First-principles data

Task: estimate the r²SCAN+U, at the excited state's structure result for SrHf(BO3)2 (space group R-3).
Answer: depth of the Eu²⁺ 5d level below the conduction band minimum 0.60 eV